Computed values

## InGa2Al2As5 [Cm], (010) surface, 4.1 Å film
PBE0@PBE results
computed smallest direct gap: 3.133 eV